With DFT-r2SCAN, we obtain for Hf<sub>2</sub>InO (R3m) a density of states within about 0.2 eV of the Fermi level of 0.691 states/eV per atom, a mean Fermi velocity of 2.713 10⁵ m/s, a Drude plasma energy (mean over directions) of 3.522 eV, a Drude plasma energy (in the basal plane) of 3.617 eV, a Drude plasma energy (along c) of 3.324 eV and a resistivity times mean free path, ρλ (mean over directions) of 16.80 10⁻¹⁶ Ω m². Calculations on V<sub>2</sub>Pd<sub>2</sub>C (R-3m) with DFT-PBEsol yield a density of states within about 0.2 eV of the Fermi level of 1.003 states/eV per atom, a shear modulus (Hill average) of 83.13 GPa, a Young's modulus (Hill average) of 220.9 GPa, an elastic constant C11 of 325.2 GPa, an elastic constant C12 of 153.3 GPa and an elastic constant C13 of 149.9 GPa.